How well do first-principles methods describe B5H11 (P21/c)?

Density. Calculations give 0.79 g/cm³ with r²SCAN+rVV10. In the lab it is 0.745 g/cm³ (monoclinic, solid, below its melting point).